Computed values

| compound | space group | theory | Hill-averaged shear modulus G_H [GPa] | Young's modulus (Voigt–Reuss–Hill average) [GPa] | elastic stiffness coefficient c11 [GPa] | elastic stiffness coefficient c12 [GPa] | elastic stiffness coefficient c13 [GPa] | elastic stiffness coefficient c33 [GPa] |
|---|---|---|---|---|---|---|---|---|
| Ni7PtSn8 | P-3m1 | SevenNet-0 (machine-learned potential) | 23.75 | 66.33 | 127.9 | 101.2 | 85.21 | 162.2 |